Calculated properties

- bare TiO₂ anatase (101) surface, surface O atom (bonded to 3 Ti, and to Hf of the adsorbate; 0.5 Å below the adsorbate-free surface's top heavy atom) beside the adsorbed product of the step Hf(NMe2)4 → Hf(NMe2)3* + NMe2*, coverage 0.86 per nm²: r²SCAN+rVV10 (remark: the product may have lower forms) minimum bond distance r_min(O–Ti) 2.00 Å, largest bonded O–Ti distance 2.18 Å, O–Hf bond length to the adsorbate 2.26 Å
- TiN(111) with a complete O monolayer at the would-be N positions and 1/3 ML of H bound to O, surface O atom (bonded to 3 Ti; accepting an H bond from F; 0.1 Å below the adsorbate-free surface's top heavy atom; one of 2 alike) beside reacted hexafluorobutadiene (split into C4HF5 (with H from the slab, with no bond to the surface) and HF (with H from the slab, with no bond to the surface)), coverage 1.08 per nm²: r²SCAN+rVV10 (remark: an idealized termination; other products may be lower) minimum bond distance r_min(O–Ti) 1.98 Å, largest bonded O–Ti distance 1.99 Å, H-bond distance as acceptor, measured to the H on the donor F 1.67 Å